{"formula": "triclinic NbTe2Br2", "sg": "P-1", "case": "biaxial ε_∥ = +1.5%, (001) plane", "xc": "rVV10", "lowest optical phonon at the zone centre (negative if imaginary) [cm⁻¹]": 52.63}
{"formula": "monoclinic CaN2Cl2", "sg": "C2/m", "case": "biaxial ε_∥ = +0.8%, (001) plane", "xc": "r2SCAN+D3(BJ)", "lowest optical phonon at the zone centre (negative if imaginary) [cm⁻¹]": 37.99}